Calculated properties

* 4H-SiC, F–vacancy defect pair (F_C–Va_C), 4H polytype, charge +2, C1 symmetry, atom: the defect's F, with 2 Si as neighbours: RPBE at r2SCAN's lattice highest single-atom vibrational wavenumber in a 96-site cell with one k-point and all other atoms frozen 290 cm-1
* solid Rh(C12H15Si)(cod) (C12H15Si has SMILES C[Si](C)(C)[c-]1ccc2ccccc21), molecular crystal, space group Pbca, 8 formula units per primitive cell, hypothetical packing copied from the Co analogue: r2SCAN+rVV10//rev-vdW-DF2 (remark: the same calculation in rev-vdW-DF2 missed its lab check on differences between like compounds) magnitude of the static lattice energy (vibrations neglected) 130.4 kJ mol⁻¹, subl. enthalpy (298 K, ΔE_static − 2RT approximation) 125.5 kJ mol⁻¹
* O-site N near the a-SiO2/a-InGaZnO4 interface, site with 1 Ga, 1 In and 1 Zn neighbors in amorphous InGaZnO4, 2.5 Å away from interface 1: HSE06 hybrid DFT (remark: one site in one model; this method missed its lab check) isotropic 14N hyperfine parameter at the most spin-polarized atom in charge state +3 19.8 MHz
* amorphous multicomponent oxide with In, Ga and Zn cations in a mole ratio of 2:1:3, O atom (bonded to 2 In, 1 Ga and 1 Zn; 3.54 Å from the defect) at interstitial H (charge -1; as H on metal; nearest metals Zn at 1.7 Å, In at 1.9 Å, Zn at 2.9 Å, Zn at 3.4 Å and Ga at 3.5 Å): r2SCAN meta-GGA (remark: such values missed their lab check; a learned potential made the glass; usually not the lowest form at this charge; includes a lasting rearrangement of the glass) ¹⁷O quadrupole coupling constant (C_Q) -1.58 MHz, EFG tensor asymmetry 0.24
* low-density a-SiO2, reaction Si-O + H2 → Si-H + H-O of one molecule with one Si-O bond, product of attack on a representative 1.62 Å Si–O bond, attacked Si initially coordinated by 4 O, leaving O by 2 Si at 129° to that bond: r2SCAN+rVV10 (remark: the glass is a bond-switching model) leaving-group distance d(Si–O_lg) at the attacked Si 2.88 angstrom, interatomic distance from the attacked Si center to the attacking H of the reacting molecule 1.45 angstrom, distance d(H–H) between the molecule's attacking atom and the atom being transferred 2.10 angstrom, interatomic distance between the departing O and the migrating H 0.96 angstrom
* CaF2 [Fm-3m, No. 225], La–La defect pair (La_Ca–La_Ca), lowest-energy structure taken separately for each charge: DD-r2SCAN (remark: the spin is unsure; the supercell may bias an open shell's anisotropy; not checked against measurements) lowest (most negative or least positive) strain derivative of the formation energy among defect orientations, (001) biaxial tension, q = 0 -250 meV/%, maximum dE_f/dε over defect orientations for biaxial tensile strain in the (001) plane, charge state 0 -111 meV/%, minimum ∂E_form/∂ε over orientations, uniaxial tension along [110] with lateral relaxation, charge state 0 -69 meV/%, strain derivative of the defect formation energy for uniaxial stress along [110] (tensile strain positive), charge state 0, maximum over defect orientations 5 meV/%
* bixbyite Dy2O3, interstitial Ru, using elemental reference phases for the atomic chemical potentials: HSE06 hybrid DFT (remark: a lower state may be missing; a hybrid suits this metal reservoir poorly; the guest's 4f shell is frozen; not checked against measurements) formation energy with the Fermi level at midgap 2.72 eV, preferred defect charge q with the electron chemical potential at mid-gap 2 e, defect formation energy at the valence band maximum (q = +4) -4.64 eV, defect formation energy at the valence band maximum (q = +3) -4.13 eV, defect formation energy at the valence band maximum (q = +2) -2.74 eV, defect formation energy at the valence band maximum (q = +1) 0.85 eV
* a-InZnO (In:Zn = 2:1), metal atom (of those within 4 Å) whose 1s level changes most at an O vacancy (charge +2): LAK ΔSCF on r2SCAN geometries (remark: not checked against measurements; a learned potential made the glass; without the cell's charged background, about 0.2 eV higher per unit of positive charge; some sites aren't minima in HSE06; some sites include a lasting rearrangement of the glass) In 3d XPS binding-energy shift from the element's average in the defect-free film (mean over 24 In-occupied sites) 0.23 eV, lowest In 3d binding energy shift among 24 In sites with respect to the In average in the defect-free film -0.16 eV, In 3d chemical shift with respect to the average In 3d binding energy in the defect-free film, highest of 24 sites where that atom is indium 0.76 eV, average In 3d binding energy shift of the 5 In atoms coordinated by 4 O, with respect to the In average in the defect-free film 0.36 eV, average In 3d binding energy shift of the 16 In atoms coordinated by 5 O, with respect to the In average in the defect-free film 0.19 eV, average In 3d binding energy shift of the 3 In atoms coordinated by 6 O, with respect to the In average in the defect-free film 0.19 eV
* a-InGaO (In:Ga = 1:2), Ga atom (neighbours O at 1.81, 1.84, 1.86 and 1.87 Å; nearest metal Ga at 2.93 Å; 7.22 Å from the defect) at an O vacancy holding one H (charge 0; as H on metal; the missing O was bonded to 4 Ga; nearest metals Ga at 1.7 Å, Ga at 2.0 Å, Ga at 2.1 Å, Ga at 2.1 Å and Ga at 3.3 Å): r2SCAN meta-GGA (remark: a learned potential made the glass; this form is never the stable one in HSE06) Ns↑ − Ns↓ in the atom's PAW sphere 0.003 electrons, p-orbital spin population in the atom's PAW sphere 0.004 electrons, d-orbital spin population in the atom's PAW sphere 0.001 electrons
* H2 on Ge(100)-(2×1) where every dimer carries one OH on one atom and one H on the other, the OH always on the same side of the row, coverage 0.78 × 10¹⁴ cm⁻², molecular state: RPBE-D3//r2SCAN+rVV10 (remark: not checked against measurements) electronic adsorption energy ΔE_ads, exothermic negative -0.10 eV
* unsupported (100) nanosheet comprising 6 cationic layers of orthorhombic Pca21-HfO2, c-axis polarization, clean 1×2 cell, 1 substitutional La on Hf and 1 substitutional F on O per 51 Å² cell, dopants in the second layer of cations: r2SCAN+rVV10 (remark: this method missed its lab check) segregation energy E_seg relative to the centre of the film (negative if favourable) -0.356 eV per La
* cubic diamond (C), Sc substitutional, charge 0, spin 1/2, about Cs symmetry, nucleus: C with 4 C at 1.46 to 1.56 Å, 1.46 Å from the atom with the most spin, mean of 2 alike: r2SCAN on HSE06 geometries (remark: in a test radical the isotropic part was over 25% off the all-electron value) isotropic ¹³C hyperfine coupling constant -5.16 MHz, b(¹³C) (where A∥ = a + 2b) 1.07 MHz
* monoclinic HfO2(-111) hydroxylated to 2.3 terminal OH/nm² and 2.3 bridging OH/nm², reaction O-H* + SiH2(NHtBu)2 → O-SiH2(NHtBu)* + tBuNH2 (first ligand exchange), computational cell spanning 1.31 nm^2: rev-vdW-DF2//r2SCAN+rVV10 (remark: r2SCAN+rVV10 missed its lab check on barriers; the saddle may be that of another motion) ΔETS (vs. separated reactants) -0.78 eV, reverse activation energy from an intermediate 0.23 eV
* gas-phase ion-pair process e⁻ + La(NCO)3 → La(NCO)2⁺ + NCO⁻ + e⁻: r2SCAN-D4//ωB97X-D3(BJ) (remark: not checked against measurements) Eth (thermochemical, 0 K) 7.41 eV
* free-standing single-layer hexagonal BN, one impact of a neutral 15 eV Ar atom, incident along the surface normal, aim point 0.1 Å from the topmost B, trajectory 0.10 Å from a top B and 1.38 Å from a top N, T = 0 K, depth measured down from the topmost host atom (negative above): r2SCAN molecular dynamics (remark: one trajectory, not a mean) PE gain (t = 1.3 fs) -0.03 eV, PE gain (t = 8.9 fs) 0.10 eV, PE gain (t = 16.6 fs) 1.30 eV, PE gain (t = 26.2 fs) 6.92 eV, PE gain (t = 29.8 fs) 8.72 eV, PE gain (t = 61.9 fs) 8.25 eV
* 4H-SiC (P63mc) doped with oxygen to 1.3×10²¹ cm⁻³ (2.78% of the silicon sites), periodic array of neutral dopants, site beside 4 C (hexagonal), at the undoped r2SCAN lattice, site symmetry m: r2SCAN meta-GGA (remark: not checked against measurements; another form is close in energy, and other methods may prefer it) mean linear strain ε_lin if the fixed-cell constraint were released 0.055 %, relative change in lattice parameter c on relaxing the cell -0.226 %, basal-plane strain upon cell relaxation 0.195 %, relative change in lattice parameter per unit dopant concentration 0.41 Å³, calculated change in Eg due only to the lattice strain from the dopants 0.022 eV
* gas-phase reaction Al(CH3CH(CH3)O)(CH3)2 + SiCl(OSiH3)3 → Al(CH3CH(CH3)O)(CH3)Cl + Si(CH3)(OSiH3)3, second reactant: a molecular model of a chloride; surface modeled: silica: ωB97X-D3(BJ) (remark: another of the model's groups binds in the highest saddle, which may lie too low) ΔS‡(298 K, 1 bar) relative to separated reactants on the singlet surface -267.4 J/(mol K), zero-point energy correction to the activation enthalpy from separated reactants (singlet pathway) 12.2 kJ mol⁻¹
* reaction Ir(EtCp)(chd)* + O* → Ir(EtCp)* + cyclo[CH(O)CHCH2CH2CHCH]* on Ir(111) precovered with 7.4 O per nm², 1.61 nm² cell, chd: 1,3-cyclohexadiene: optB88-vdW//rev-vdW-DF2 (remark: the same calculation in rev-vdW-DF2 missed its lab check on clean surfaces' barriers; the clean surface's value is doubtful; DFT didn't follow the whole path; it binds differently on the clean surface; the clean surface's cell may differ in width) ΔEa,app (covered − clean), with gas-phase reference states 0.76 eV
* the gas-phase dissociative electron attachment e⁻ + WO2(OtBu)2 → WO2(OtBu)⁻ + OtBu: ωB97M-V//ωB97X-D3(BJ) (remark: not checked against measurements) Eth (thermochemical, 0 K) 2.70 eV
* Si [Fd-3m], Rh on Si's site at the Frank partial of vacancy type, Burgers vector 1/3⟨111⟩, line along ⟨110⟩, fault plane (111), core structure: 5/7 ring, with every atom fourfold, one defect per 15.4 Å of line: HSE06 on r2SCAN geometries (remark: the same calculation in r2SCAN missed its lab check) binding energy to the dislocation (positive = attractive) at a Fermi level 0.17 eV above the VBM 1.39 eV, binding energy to the dislocation (positive = attractive) at a Fermi level 0.92 eV above the VBM 1.76 eV
* TaAl3 [I4/mmm, No. 139], D0₂₂, ideal shear in the (110)[1-11] system, relaxed (other stresses zero): r2SCAN meta-GGA strain normal to the shear plane at 1.4% shear strain 0.0 %, strain normal to the shear plane at 3.5% shear strain 0.0 %, strain normal to the shear plane at 7% shear strain 0.1 %, strain normal to the shear plane at 10.5% shear strain 0.1 %, strain normal to the shear plane at 14% shear strain 0.2 %, strain normal to the shear plane at 17.5% shear strain 0.2 %
* N2O(ad) → N2(ad) + O(ad) on Cp/Mo(110) (Cp precoverage 2.3 × 10¹⁴ cm⁻²), periodic surface cell of 1.75 square nanometres: harmonic transition-state theory on r2SCAN+rVV10//rev-vdW-DF2 (remark: the same calculation in rev-vdW-DF2 missed its lab check on clean surfaces' barriers) log10(k_rev/s⁻¹) at 300 °C, per site at unit coverages -15.9, log10(reaction probability per collision from the gas) at 300 °C, site blocking by the layer ignored 0.0
* a-InZnO (In:Zn = 1:2), O atom (bonded to 2 In and 1 Zn; 3.03 Å from the defect) at interstitial H (charge -1; as a hydroxyl; nearest metals Zn at 2.4 Å, In at 2.5 Å, Zn at 2.6 Å, In at 2.7 Å and Zn at 2.7 Å): r2SCAN meta-GGA (remark: not checked against measurements; a learned potential made the glass; it may ionize in a larger cell; metals trap two of the electrons, and in HSE06 such forms are almost never as stable as charge +1; without the cell's charged background, about 0.2 eV higher per unit of positive charge; with the core hole its sign may differ) ΔEB(O 1s, initial state) with respect to the pristine-film O average -0.01 eV, initial-state ΔBE(O 1s) vs. the same atom without the defect 0.41 eV
* 2H-MoS2 (P63/mmc) with N on 2.08% of the S sites (7.7×10²⁰ cm⁻³), bulk layered crystal, periodic array of neutral dopants, at the undoped r2SCAN+rVV10 lattice, no spin-orbit coupling: r2SCAN on r2SCAN+rVV10 geometries (remark: the same calculation in HSE06 missed its lab check; the mass is rough, as the band is strongly mixed) hole effective mass from the plasma frequency 0.999 m_0, unscreened plasma energy ħω_p 1.03 eV
* sixfold-coordinated site on the α-AlF3 (01-12) surface, reaction AlCl2* + F* + SiCl4(g) → AlCl3* + SiFCl3(g) at a top Al atom (originally bonded to 6 F), in-plane supercell area: 1.92 nm2: RPBE//r2SCAN+rVV10 (remark: not checked against measurements; a state may be metastable) reaction energy of the ligand uptake step 0.58 eV
* thermal ALD of ZrSi2 on Si-terminated ZrSi2(021) (axes c < a < b) from ZrBr4, then SiH3CH3, doses: 10 Pa for 2 s then 100 Pa for 10 s, with 5 s purges: a mean-field microkinetic model on rev-vdW-DF2 (worse than guessing on published processes) (remark: this model missed its lab check; saturation is unsure, as dense layers rebuild the surface; no growth of ZrSi2, with solid C favoured; that may be false, as this functional puts deposition too far uphill) net Si loading per cycle at T = 200 °C 0.00 atoms/nm², net Zr loading per cycle at T = 200 °C 0.00 atoms/nm², net Si loading per cycle at T = 400 °C 0.00 atoms/nm², net Zr loading per cycle at T = 400 °C 0.00 atoms/nm²
* monolayer WSe2, one impact of a neutral 25 eV Kr atom, at normal incidence, aiming point 0.1 Å from the highest-lying W atom, impact line 1.84 Å from a top Se and 1.87 Å from another top Se, slab temperature 0 K, depths taken below the host's highest atom, negative above it: r2SCAN molecular dynamics (remark: one trajectory, not a mean) kinetic energy of the substrate at t = 78.8 fs 8.48 eV, kinetic energy of the substrate at t = 114.7 fs 5.78 eV, kinetic energy of the substrate at t = 141.5 fs 5.18 eV, kinetic energy of the substrate at t = 164.7 fs 8.84 eV, kinetic energy of the substrate at t = 186.3 fs 13.36 eV, kinetic energy of the substrate at t = 228.3 fs 9.83 eV
* isolated Bi adatom at a close-packed step edge of V(110): r2SCAN+rVV10 (remark: this method missed its lab check on metal adatoms; the adatom is metastable, as it's lower once it enters or rearranges the surface) step-foot adsorption energy, E_ads = E(slab+atom) − E(slab) − E(atom) -4.630 eV
* a-Al2O3 on a-InGaZnO4, O atom (bonded to 1 Ga at 1.90 Å, 1 Zn at 1.97 Å and 2 In at 2.15 to 2.25 Å; 3.2 Å from the defect's centre; 7.0 Å into the amorphous InGaZnO4 from the other interface) at an O vacancy with added 2 H (charge +2; 6.8 Å into the amorphous InGaZnO4 from the interface) in a stack: HSE06 ΔSCF (remark: atoms' shifts narrowly missed their lab check; one small model of the interface; includes a wider rearrangement of the stack; atoms move off their sites) change in the same atom's O 1s binding energy on introducing the defect 0.63 eV
* unsupported (001) nanosheet comprising 6 cationic layers of orthorhombic Pca21-Hf0.5Zr0.5O2, polar axis c, Hf and Zr in alternate planes, with 2 × (O replaced by NH) on each face per 26 Å² cell, faces named by its polarization as cut: HSE06 on r2SCAN+rVV10 geometries (remark: not checked against measurements; the film left that phase as it relaxed, and what it became depends on the search; sensitive to the arrangement of H; the k-mesh can miss a band edge) E_vac − E_CBM at the positive polar face 1.14 eV, electron affinity (negative polarization face) 1.13 eV
* outward diffusion of F at the Ni/Si-terminated NiSi(010) surface, axes b < a < c, the most weakly bound atom of an adsorbed layer of 5.2 F atoms/nm² (3 per cell), with the others left on the surface, from its most stable site up to 2.15 Å deep to that on the surface: BEEF-vdW on rescaled rev-vdW-DF2 geometries (remark: not checked against measurements; a host atom moved far off its site; metastable, as a structure with a displaced host atom lies lower; the saddle leads to a state with a displaced host atom; not the effective barrier, as the route passes a lower minimum that would trap the atom) energy of the saddle point relative to the starting site, without zero-point energy 0.11 eV
* Sn diffusion along the coincidence-site-lattice interface between Cu(111) and Al-terminated α-Al2O3(0001), coincidence-site match of 13:4 surface cells, θ = 13.9°, Al2O3 strain -4.2%, -4.2%: r2SCAN meta-GGA (remark: this method missed its lab check; an idealized interface; metastable, as the host can rebuild around the defect; may depend on the cell's width; the cell's two interfaces act on each other across the thin layer) tin interstitial or interstitialcy migration barrier in the [-101] direction 1.71 eV, tin interstitial or interstitialcy migration barrier in the [1-21] direction 1.71 eV